Calculated properties

- an O vacancy with added Cl near the interface of orthorhombic HfO2(100) on amorphous SiO2, 0.7 Å into the orthorhombic HfO2 from interface 1: r²SCAN (remark: one site in one model; shallow levels aren't counted) equilibrium defect charge state for E_F at the orthorhombic HfO2 VBM 1 e, equilibrium defect charge state for E_F at the orthorhombic HfO2 CBM -1 e